Calculated properties

NaCuTe (P4/nmm) by DFT (r2SCAN) -> calculated density 5.26 g/cm3, E_hull (compound itself excluded from the hull) 34 meV atom⁻¹, atomization energy per atom 3.00 eV per atom